First-principles data

HSE06 ΔSCF on r2SCAN+rVV10 geometries gives a surface O atom (bonded to Ga, and to Si of the adsorbate; 0.3 Å above the adsorbate-free surface's top heavy atom) beside reacted SiH(NMe2)3 (split into C6H18N3Si (on O and Zn) and H (on Ga)) on clean amorphous InGaZnO₄ surface (adsorption density 0.86 nm⁻²) (remark: its lab check passed, but had no case like this; one small patch, and a learned potential made the glass; other products may be lower) an O 1s BE (vs. E_vac of the adsorbate-free surface, one-point calibration to experiment) of 536.90 eV and an EB(O 1s) − EB(substrate O 1s) of 0.85 eV.
transition-state theory on HSE06-D3(BJ)//r2SCAN+rVV10 predicts that the reaction O-H* + AlMe2(OiPr) → O-AlMe(OiPr)* + CH4 (AlMe2(OiPr) = isopropoxodimethylaluminium) on methyl-terminated amorphous SiO₂ with residual OH (2.8 Si-CH₃ and 1.4 OH per nm²), a model of SiOCH (1.45 nm² surface unit cell, gas-phase pressure of 10 Pa) (remark: r2SCAN+rVV10 missed its lab check on sticking probabilities; one patch of a glass that a learned potential made; the slab may have a lower form; with estimated vibrations) has a log10 of net reaction events per site per second at 150 °C, disregarding competing reactions of 3.2, a log10 of net reaction events per site per second at 250 °C, disregarding competing reactions of 1.7, a log10 of net reaction events per site per second at 350 °C, disregarding competing reactions of 0.6 and a log10 of net reaction events per site per second at 450 °C, disregarding competing reactions of -0.1.